monoclinic AlB2N2P (Cm) by PET-OMat-S+D3(BJ) (machine-learned potential) => formation enthalpy -0.49 eV/atom
orthorhombic KBiHf2O6 (Amm2), started as Amm2 by PBE => formation enthalpy -2.63 eV/atom
trigonal AlB3N3Sb (P3m1) by PBE+D3(BJ) => formation enthalpy -0.52 eV/atom
monoclinic Mg3Cd4SeTe6 (Cm) by LAK (remark: doubtful: it includes the strain energy of another functional's geometry) => formation enthalpy -0.78 eV/atom
rhombohedral GeInSbS4 (R3m) by LDA => formation enthalpy -0.44 eV/atom
monoclinic BiSbTe4 (C2/m) by r²SCAN => formation enthalpy -0.06 eV/atom
In2GaAlN4 (P3m1), P3m1 order with 30% unlike pairs by LDA (remark: doubtful: it includes the strain energy of another functional's geometry) => formation enthalpy -0.79 eV/atom
trigonal HfPtSSe3 (P3m1) by r²SCAN (remark: doubtful: it includes the strain energy of another functional's geometry) => formation enthalpy -1.06 eV/atom
rhombohedral Ba2BiSbO6 (R-3) by r²SCAN => formation enthalpy -2.24 eV/atom
orthorhombic ordered SrHf0.5Ti0.5O3 (Pmm2) by PBEsol => formation enthalpy -3.30 eV/atom
BaSc2B2O7 (R32) by r²SCAN => formation enthalpy -3.20 eV/atom
AlPO4 (Pnma) by r²SCAN => formation enthalpy -2.86 eV/atom; vs lab value: AlPO4 (phase not stated): formation enthalpy -1733.8 kJ/mol (single crystal, 298 K)
tetragonal HfNbRu2Mo4 (P4/mmm) by AM05 (remark: doubtful: it includes the strain energy of another functional's geometry) => formation enthalpy 0.09 eV/atom
trigonal ordered Mg0.5Hg0.5O (P3m1) by LDA => formation enthalpy -1.85 eV/atom
orthorhombic FePtNi2 (Pmm2) by MACE-MPA-0 (machine-learned potential) => formation enthalpy -0.15 eV/atom
tetragonal MoHfCN (I-4m2) by LDA (remark: doubtful: it includes the strain energy of another functional's geometry) => formation enthalpy -0.92 eV/atom
MgAgAs-type ScAuSn by PET-MAD-S 1.6 (machine-learned potential) => formation enthalpy -0.84 eV/atom
h-BN-type magnesia by PBE => formation enthalpy -2.69 eV/atom; vs lab value: MgO (fcc, Fm-3m): formation enthalpy -143.84 kcal/mol, or -3.1188 eV/atom (298 K)
hexagonal B2NAs (P-6m2) by LDA => formation enthalpy 0.63 eV/atom
hexagonal ZrRuSi (P-62m) by PBE (remark: doubtful: it includes the strain energy of another functional's geometry) => formation enthalpy -0.94 eV/atom
InGaTe3 (Cc) by MACE-MPA-0 (machine-learned potential) => formation enthalpy -0.34 eV/atom
trigonal Rb4Au6S5 (P31m) by PET-OMat-S (machine-learned potential) => formation enthalpy -0.68 eV/atom
tetragonal TaSbV2O10 (P4) by PBEsol => formation enthalpy -2.25 eV/atom
tetragonal Ru4Co3Ni (P4/mmm) by MACE-MPA-0 (machine-learned potential) => formation enthalpy 0.32 eV/atom
monoclinic WSeTe (Pm) by PET-MAD-S 1.6 (machine-learned potential) (remark: doubtful: it includes the strain energy of another functional's geometry) => formation enthalpy -0.31 eV/atom
HfVS4 (P-4m2) by PBEsol => formation enthalpy -0.90 eV/atom
monoclinic SnCd3Se2Te2 (Pm) by LDA (remark: doubtful: it includes the strain energy of another functional's geometry) => formation enthalpy -0.31 eV/atom
rhombohedral Co3NiSi4 (R3) by LDA => formation enthalpy -0.72 eV/atom
cubic TaAu7 (Im-3m) by r²SCAN => formation enthalpy 0.24 eV/atom
monoclinic Hf3CN2 (P2/m) by r²SCAN => formation enthalpy -1.78 eV/atom
tetragonal ordered SrTi0.5Zr0.5O3 (P4/mmm) by LDA (remark: doubtful: it includes the strain energy of another functional's geometry) => formation enthalpy -3.60 eV/atom
tetragonal LaYCr2O6 (P4/mmm) by PBE (remark: not the ground state) => formation enthalpy -2.63 eV/atom